Calculated properties

| Compound | Symmetry | System | Functional | Remark | Electron affinity [eV] |
|---|---|---|---|---|---|
| Co3Fe(PO4)4 | #6 | (010) surface, terminated by 2 O over Co2P2O4, from the bulk band edges | r2SCAN+U | - | 7.35 |
| SbAsS3 | #62 | (102) surface, terminated by half a plane of S over Sb, from the bulk band edges | r2SCAN+rVV10 | - | 4.06 |
| CaFeOSe | Cmc21 | (130) surface, ending in O over Fe, from the bulk band edges | r2SCAN meta-GGA | - | 2.68 |
| chalcopyrite AgAlSe2 | I-42d | (101) surface, ending in Se over Al, from the bulk band edges | r2SCAN meta-GGA | - | 4.27 |
| YScN2 | #123 | (110) surface, terminated by YScN2 over YScN2, from the bulk band edges | HSE06 hybrid DFT | - | 2.73 |
| Ge3Te2Se | #156 | (10-10) surface, terminated by GeSe over GeTe, from the bulk band edges | HSE06 hybrid DFT | - | 4.05 |
| ordered Mg0.25Hg0.75Se | #121 | (110) surface, terminated by MgHgSe2 over Hg2Se2, from the bulk band edges | r2SCAN+rVV10 | - | 5.39 |
| NiRhBO5 | Cc | (110) surface, ending in Ni over O, from the bulk band edges | r2SCAN meta-GGA | - | 6.56 |
| ordered Ga0.75Al0.25N | #6 | (010) surface, terminated by GaAlN2 over Ga2N2, from the bulk band edges | HSE06 hybrid DFT | - | 2.72 |
| BiAs3S6 | #11 | (001) surface, terminated by S over As, S and As, from the bulk band edges | r2SCAN+rVV10 | - | 4.48 |
| Dy2O2(CN2) | P-3m1 | (0001) surface, ending in O over Dy, from the bulk band edges | HSE06 hybrid DFT | 4f levels left out | 1.59 |
| Cu2GaAlSe2S2 | C2 | (110) surface, ending in Cu over S, Cu, Se and Ga, from the bulk band edges | HSE06 hybrid DFT | - | 3.74 |
| InAlN2 | Pna21 | (010) surface, ending in N over InAl, from the bulk band edges | r2SCAN meta-GGA | - | 3.90 |
| CrTaF6 | #139 | (112) surface, terminated by half a plane of F over F, from the bulk band edges | HSE06 hybrid DFT | - | 2.40 |
| ordered Mg0.75Cd0.25O | #31 | (100) surface, terminated by MgCdO2 over O, from the bulk band edges | r2SCAN meta-GGA | - | 3.22 |
| Cu4CdZnSn2S8 | #111 | (102) surface, terminated by S over Cu2ZnSnS2, from the bulk band edges | HSE06 hybrid DFT | - | 4.76 |